Computed values

PBEsol on HSE06 geometries gives W_Hf–Y_Hf in ordered Hf0.5Zr0.5O2 in Pc, no. 7 (polar orthorhombic phase, Hf and Zr in alternate (001) planes, charge -1, spin 1, about C1 symmetry, nucleus: O with 1 W at 2.04 Å, 1 Hf at 2.13 Å and 1 Zr at 2.15 Å, 2.04 Å from the atom with the most spin) an isotropic ¹⁷O hyperfine coupling a of 2.88 MHz, an axial ¹⁷O hyperfine coupling b (A∥ = a + 2b) of 2.16 MHz, a quadrupole coupling eQVzz/h of ¹⁷O of 2.44 MHz and a net spin on the atom (in its Voronoi cell) of 0.084 electrons.
HSE predicts that N on O's site next to N on O's site in rhombohedral LaAlO3 in R-3c (in its lowest form at each charge) (remark: rough, as the host's stress is far from linear; depends on the cell's size; not checked against measurements) has a lowest principal value of the elastic dipole (positive if it expands the crystal) (charge +4, Fermi level at the valence band top) of 17.7 eV, a middle principal value of the elastic dipole (positive if it expands the crystal) (charge +4, Fermi level at the valence band top) of 23.8 eV and a highest principal value of the elastic dipole (positive if it expands the crystal) (charge +4, Fermi level at the valence band top) of 33.7 eV.
LAK on r²SCAN geometries predicts that an O atom (bonded to 3 In and 1 Zn; 3.00 Å from the defect) at an O vacancy with one H 2.2 Å away (charge -1; as H on metal; the missing O was bonded to 1 In and 3 Zn; the metals nearest to the vacant site are Zn at 1.5 Å, In at 1.9 Å, Zn at 2.4 Å, Zn at 2.5 Å and Zn at 3.7 Å) in amorphous In-Ga-Zn-O (In:Ga:Zn = 2:1:2) (remark: such values missed their lab check; a learned potential made the glass; metals trap two of the electrons, and in HSE06 such forms are almost never as stable as charge +1) has a quadrupole coupling C_Q of ¹⁷O of 1.32 MHz.
r²SCAN+rVV10 gives the reaction Se-Se + HF → Se-F + H-Se of one molecule with one Se-Se bond in amorphous-phase As2Se3 (at one 2.35 Å bond picked for a low transition state, for a low product and as typical, with the attacked Se bonded to 1 Se and 1 As, and the leaving Se to 1 Se and 1 As at an angle of 101° to the bond) (remark: a learned potential made the glass; other bonds change too; the highest of 2 saddles; the attacked bond doesn't fully break) a zero-point correction to the transition-state energy (relative to the free gas and the empty glass) of -0.04 eV.
harmonic transition-state theory on rev-vdW-DF2 predicts that the reaction TiCpCl3* → TiCpCl2* + Cl* on Si-terminated C54-TiSi2(111) precovered with 17.6 Ti per nm² (1.36 nm² cell) (remark: this method missed its lab check on clean surfaces' barriers; the program warned about an electronic state; an adsorbed state may be short-lived; it may split as it lands; may be too fast, as any rise to the separated fragments isn't counted) has a log10 of the forward rate constant in s⁻¹ (200 °C) of 11.8, a log10 of the forward rate constant in s⁻¹ (300 °C) of 11.9 and a log10 of the forward rate constant in s⁻¹ (400 °C) of 12.0.
LAK on r²SCAN geometries predicts that an O atom (neighbours Ga at 1.84 Å (which has 4 O), In at 2.05 Å (3 O), In at 2.19 Å (5 O); 1.9 Å from the defect) at an O vacancy with one H 3.4 Å away (charge 0; as H on metal; the missing O was bonded to 3 In and 1 Ga; the metals nearest to the vacant site are In at 1.6 Å, Ga at 2.2 Å, In at 2.3 Å, In at 3.3 Å and Ga at 3.6 Å) in a-In-Ga-O (cation ratio In:Ga = 1:1) (remark: a learned potential made the glass; this form is never the stable one in HSE06) has a net s spin on the atom (in its PAW sphere) of 0.004 electrons and a net p spin on the atom (in its PAW sphere) of 0.075 electrons.
PBEsol ΔSCF on r²SCAN geometries predicts that B_N–O_N in h-boron nitride (at the measured lattice, charge +1, atom: O with 3 B at 1.46 to 1.52 Å, part of the defect) (remark: such values missed their lab check) has a core-level O 1s binding-energy shift (relative to O on N's site at charge +1) of -0.39 eV.
r²SCAN predicts that Si on Al's site next to Zr on Al's site in wurtzite AlN in P63mc (charge 0, C1 symmetry, atom: the defect's Si, with 4 N as neighbours) has an on-site force constant (stiffest axis, with all other atoms held) of 37.9 eV/Å², an on-site force constant (middle axis, with all other atoms held) of 30.4 eV/Å² and an on-site force constant (softest axis, with all other atoms held) of 28.0 eV/Å².